Calculated properties

Crystal & Space group & System & Functional & Remark & Result \\
\hline
diamond cubic silicon & Fd$\bar{3}$m, #227 & N-Te pair (N$_{\mathrm{i}}$–Te$_{\mathrm{Si}}$), charge +1, Cs symmetry, local vibrational mode: the 2nd highest of 3 & HSE06 at r2SCAN's lattice & - & ω$_{harm}$ (64-site cell, 1 k-point) 701 1/cm \\
hydroxylated monoclinic ZrO2(-111), with 2.3 terminal OH, 2.3 bridging OH and 2.3 H2O per nm² & - & band of the bend of OH bonded to Zr (3 modes per cell), 1.3 nm² cell & GGA-PBEsol & such values missed their lab check in r2SCAN+rVV10 & harmonic vibrational frequency (intensity-weighted average) 673 1/cm \\
amorphous SiO$_{2}$ with a surface OH density of 4.1 nm⁻² & - & band of the antisymmetric deformation of CH3 bonded to C (2 modes per cell) at the reacting site after the step O-H* + Si(nPr)Cl3 → O-Si(nPr)Cl2* + HCl, cell covering 1.5 square nanometres & rev-vdW-DF2 & such values missed their lab check in r2SCAN+rVV10; one small patch, and a learned potential made the glass; the product may have lower forms & harmonic vibrational frequency (intensity-weighted average) 1447 1/cm \\
4H-SiC & P63mc & N on C's site next to interstitial H, 4H polytype, charge 0, Cs symmetry, local vibrational mode: the highest of 4 & RPBE at r2SCAN's lattice & - & harmonic wavenumber ν̃ 1692 1/cm \\
gaseous InI2⁺ & - & singlet, cation of: indium diiodide & ωB97X-D3(BJ) & - & vibrational wavenumber in the harmonic approximation (mode 1 out of 4, lowest first) 56 1/cm; vibrational wavenumber in the harmonic approximation (mode 2 out of 4, lowest first) 59 1/cm; vibrational wavenumber in the harmonic approximation (mode 3 out of 4, lowest first) 183 1/cm; vibrational wavenumber in the harmonic approximation (mode 4 out of 4, lowest first) 332 1/cm \\
baddeleyite-type hafnia & - & N-Si pair (N$_{\mathrm{i}}$–Si$_{\mathrm{Hf}}$), charge +3, C1 symmetry, local vibrational mode: the highest of 4 & PBEsol at r2SCAN's lattice & its lab check passed, but had no case like this & harmonic wavenumber ν̃ 1104 1/cm \\
hydroxyl-covered wurtzite-type ZnO(0001) with 5.6 bridged OH groups per nm² & - & band of the bend of OH bonded to three Zn (mixed with the bend of OH bonded to Mo and Zn; the lower in wavenumber of 2 such; one mode per cell) at the reacting site after the step O-H* + MoO2Cl2 → O-MoO2Cl* + HCl, cell covering 1.1 square nanometres & GGA-PBEsol & such values missed their lab check in r2SCAN+rVV10; the slab has an unscreened polarization field; the product may have lower forms & band position (harmonic approximation) 489 1/cm \\
β-Si3N4(0001) with 6.0 NH2 and 6.0 NH per nm² & - & band of the wag of SiH2 bonded to I and N (one mode per cell) at the reacting site after the step N-H* + SiH2I2 → N-SiH2I* + HI, 1.5 nm² cell & rev-vdW-DF2 & such values missed their lab check in r2SCAN+rVV10; the product may have lower forms & band position (harmonic approximation) 818 1/cm \\
hydroxylated α-Al2O3(0001), with 15.3 bridging OH per nm² & - & band of the Mo-O stretch of O bonded to Al and Mo (one mode per cell) at the reacting site before the step O-MoF5* + H2O → O-MoF4(OH)* + HF (earlier: MoF6 binds at O-H and loses F as HF), 1.4 nm² cell & rev-vdW-DF2 & such values missed their lab check in r2SCAN+rVV10 & band position (harmonic approximation) 831 1/cm \\
gaseous CHFCl⁺ & - & singlet, cation of: chlorofluoromethyl radical & ωB97X-D3(BJ) & - & vibrational wavenumber in the harmonic approximation (mode 1 out of 6, lowest first) 495 1/cm; vibrational wavenumber in the harmonic approximation (mode 2 out of 6, lowest first) 1006 1/cm; vibrational wavenumber in the harmonic approximation (mode 3 out of 6, lowest first) 1012 1/cm; vibrational wavenumber in the harmonic approximation (mode 4 out of 6, lowest first) 1343 1/cm; vibrational wavenumber in the harmonic approximation (mode 5 out of 6, lowest first) 1499 1/cm; vibrational wavenumber in the harmonic approximation (mode 6 out of 6, lowest first) 3162 1/cm \\
(110)-oriented germanium with hydrogen surface termination outside the reaction site & - & band of the scissor of SiH2 bonded to C and Ge (one mode per cell) at the reacting site after the step SiH3CH3(g) → SiH2CH3* + H* (at two bonded surface atoms (bare Ge and bare Ge)), cell covering 1.4 square nanometres & r2SCAN+rVV10 & the product may have lower forms & band position (harmonic approximation) 935 1/cm; ω$_{harm}$ (D in place of H) 686 1/cm \\